Computed values

- the reaction Ir(acac)(CO)2* + H* → Ir(CO)2* + Hacac* on Ir(211) precovered with 5.5 H per nm², 1.82 nm² cell, Hacac: acetylacetone (enol), acac: acetylacetonate: rev-vdW-DF2 (remark: the barrier may be too low, as DFT didn't follow the whole path; DFT didn't follow the whole path) Ir-O separation at the saddle point for the dissociating bond 3.07 angstrom, oxygen-hydrogen distance in the activated complex (bond being formed) 1.00 angstrom, magnitude of the TS imaginary frequency with the slab atoms held fixed 72 1/cm, Bader charge on the adsorbate in the transition state (net) 0.08 e, ZPE correction to Ea,fwd 0.08 eV